First-principles data

PET-OMat-S (machine-learned potential) run on GaTa₆Sb (space group #200) finished: longitudinal speed of sound in a polycrystal = 4.097 km/s, transverse speed of sound in a polycrystal = 1.813 km/s, elastic Debye temperature = 231.9 K
DFT (PBEsol) run on TiZrIn (space group I4mm) finished: lowest optical phonon at the zone centre (negative if imaginary) = 149.8 cm⁻¹
DFT (PBEsol) run on Al6MoWCo4 (space group I4/mmm), on the lattice of Ti6MoWCo4 finished: net magnetic moment = 0.2 μB per atom
HISS run on Fr2BaSrF6 (space group Fm-3m) finished: lowest optical phonon at the zone centre (negative if imaginary) = -69.04 cm⁻¹
DFT-LDA run on Al₃In₃PAs₅ (space group #156) finished: computed band gap = 0.7 eV
SCAN run on SnZn₃SeTe₃ (space group #123) (remark: doubtful: it includes the strain energy of another functional's geometry) finished: formation energy = -0.2 eV per atom
HSE06+BSE run on TaScSr₂O₆ (space group #123) finished: refractive index at 589 nm with excitons = 2.226
PET-OMat-S (machine-learned potential) run on Al₂Ga₂AsSb₃ (space group #8) finished: volume = 28 Å³ per atom
PBEsol+D3(BJ) run on Zn₄HgTe₅ (space group #160), +3% uniaxial deformation along [11̄00] finished: computed band gap = 0.2 eV
SOGGA run on AuMgRbSe₂ (space group #67) (remark: without LO-TO splitting) finished: highest zone-center phonon frequency = 331 cm⁻¹
r2SCAN meta-GGA run on ZnCsI₃ (space group #36) finished: computed smallest direct gap = 3.673 eV
DFT (PBEsol) run on Al₇Cu (space group #2), in the AgAl₇ lattice finished: electron-phonon coupling constant λ = 0.596, electrons' mean free path at 300 K = 9.919 nm
r2SCAN+rVV10 run on NiPt₇ (space group #225) finished: volume = 15 Å³ per atom
r2SCAN meta-GGA run on Y2ScPt6Pd3 (space group C2/m) finished: shortest distance from Y to its first shell of neighbours = 2.855 Å, longest distance from Y to its first shell of neighbours = 2.909 Å
DFT (PBEsol) run on Zr2P2TeSe (space group Imm2) finished: volume = 20 Å³ per atom
r2SCAN+rVV10 run on CaPb2Br6 (space group C2/m) (remark: doubtful) finished: hole mass (harmonic mean over directions) = 1.510 m_e